Computed values

According to HSE06, a C vacancy near the interface of SiO2 on 4H-SiC(11-20) (3.8 Å into the 4H-SiC from interface 2, at a site bonded to 4 Si) (remark: one site in one model; includes a wider rearrangement of the stack; the carrier is trapped on other atoms nearby; this method missed its lab check) has a (0/-2) charge transition level above the VBM of 4H-SiC of 2.78 eV, a 0/-2 transition level below the CBM of 4H-SiC of 0.35 eV, a 0/-2 CTL referenced to the VBM of amorphous SiO2 of 4.90 eV and a trap level (0/-2) below EC of a-SiO2 of 2.57 eV.